First-principles data

Formula & Space group & Theory & Result \\
\hline
Ba7Nb(BO3)6 & R-3 & r2SCAN & average self-force constant of Ba 102 N/m; average self-force constant of Nb 394 N/m; average self-force constant of B 589 N/m; average self-force constant of O 277 N/m \\
Ag4 Te4 Ti1 & I$\bar{4}$2m & r2SCAN+rVV10 & average self-force constant of Ag 61 N/m; average self-force constant of Ti 154 N/m; average self-force constant of Te 119 N/m \\
La3 Se4 & I$\bar{4}$3d & r2SCAN+rVV10 & average self-force constant of La 79 N/m; average self-force constant of Se 83 N/m \\
ZrTe5 & Cmcm & r2SCAN+rVV10 & average self-force constant of Zr 180 N/m; average self-force constant of Te 89 N/m \\
C1 Co1 O3 & Pnma & r2SCAN+U & average self-force constant of Co 163 N/m; average self-force constant of C 890 N/m; average self-force constant of O 405 N/m \\
Cu2PdO4 & P-1 & r2SCAN & average self-force constant of Cu 199 N/m; average self-force constant of Pd 467 N/m; average self-force constant of O 194 N/m \\
O1 Sr1 & P6$_{3}$/mmc & r2SCAN & average self-force constant of Sr 125 N/m; average self-force constant of O 91 N/m \\
Fe6 Ga6 Y1 & Immm & r2SCAN & average self-force constant of Y 144 N/m; average self-force constant of Fe 168 N/m; average self-force constant of Ga 111 N/m \\